compound & system & method & e²Qq/h of ¹¹⁵In [MHz] & Voronoi atomic spin population ρ [electrons] \\
\hline
c-indium oxide & Mn atom occupying an In lattice site (MnIn), charge 0, spin 2, on the In site with 6 O at a mean 2.19 Å, about C2 symmetry, nucleus: In with 6 O at 2.16 to 2.24 Å, 3.75 Å from the atom with the most spin, mean of 2 alike & r²SCAN on HSE06 geometries & 149 & 0.003 \\